Calculated properties

When F replacing O adjacent to Ge replacing Y (FO–GeY) in cubic yttrium sesquioxide (in its lowest form at each charge) is calculated with DD-r2SCAN (remark: not checked against measurements), the relaxation volume (charge +2, Fermi level at the valence band top) is -9.4 Å³, the relaxation volume (charge +2, Fermi level at the conduction band bottom) is -0.1 Å³, the slope of the formation energy with tensile biaxial strain in the (001) plane (charge +2, Fermi level at the valence band top, minimum over orientations) is 66 meV/%, the slope of the formation energy with tensile biaxial strain in the (001) plane (charge +2, Fermi level at the valence band top, maximum over orientations) is 105 meV/%, the slope of the formation energy with tensile strain under uniaxial stress along [110] (charge +2, Fermi level at the valence band top, minimum over orientations) is 5 meV/% and the slope of the formation energy with tensile strain under uniaxial stress along [110] (charge +2, Fermi level at the valence band top, maximum over orientations) is 52 meV/%.
When Mg replacing Ga adjacent to Be in an interstitial position (Mg_Ga–Beᵢ) in wurtzite gallium mononitride (P6₃mc) (in its lowest form at each charge) is calculated with r²SCAN (remark: not checked against measurements), the relaxation volume (charge +1, Fermi level at the valence band top) is 7.9 Å³, the relaxation volume (charge +1, Fermi level at the conduction band bottom) is 13.6 Å³, the slope of the formation energy with tensile biaxial strain in the (001) plane (charge +1, Fermi level at the valence band top) is -115 meV/%, the slope of the formation energy with tensile strain under uniaxial stress along [100] (charge +1, Fermi level at the valence band top, minimum over orientations) is -48 meV/% and the slope of the formation energy with tensile strain under uniaxial stress along [100] (charge +1, Fermi level at the valence band top, maximum over orientations) is -21 meV/%.
We ran HSE on F replacing C adjacent to a Si-on-C antisite defect (FC–SiC) in 4H-carborundum (in its lowest form at each charge) (remark: not checked against measurements) and found that its relaxation volume (charge +3, Fermi level at the valence band top) is 20.6 Å³, its relaxation volume (charge +3, Fermi level at the conduction band bottom) is 21.6 Å³, its slope of the formation energy with tensile biaxial strain in the (001) plane (charge +3, Fermi level at the valence band top) is -603 meV/%, its slope of the formation energy with tensile strain under uniaxial stress along [100] (charge +3, Fermi level at the valence band top, minimum over orientations) is -290 meV/% and its slope of the formation energy with tensile strain under uniaxial stress along [100] (charge +3, Fermi level at the valence band top, maximum over orientations) is -171 meV/%.
When Ga replacing Zr adjacent to an O vacancy defect (GaZr–VO) in monoclinic zirconium(IV) oxide (P2₁/c) (in its lowest form at each charge) is calculated with DD-r2SCAN (remark: not checked against measurements), the relaxation volume (charge +1, Fermi level at the valence band top) is -4.0 Å³, the relaxation volume (charge +1, Fermi level at the conduction band bottom) is -3.7 Å³, the slope of the formation energy with tensile biaxial strain in the (001) plane (charge +1, Fermi level at the valence band top) is 146 meV/% and the slope of the formation energy with tensile strain under uniaxial stress along [100] (charge +1, Fermi level at the valence band top) is 43 meV/%.